DFT results

At the r2SCAN-D4/SMD//B3LYP-D4 level, the aqueous cleavage of the Si-Cl bond of Si(SiH3)3-Cl (a cluster model of silicon after a halogen's etch) by NH3 (3 further explicit waters, etchant at 1 mol/L, associative path) (remark: this method missed its lab check; no saddle was found, so a constrained structure stands in for it) shows a Gibbs energy at 25 °C of the second transition state, where the silicon–chlorine bond breaks, referenced to infinitely separated reactants of 51.0 kJ mol⁻¹.